{"compound": "NaTlReCl6", "space_group": "P-31c", "method": "r²SCAN+rVV10 shifted to the HSE06 gap", "n_o(589 nm)": 1.97, "n (E ∥ c, λ = 589 nm)": 1.99}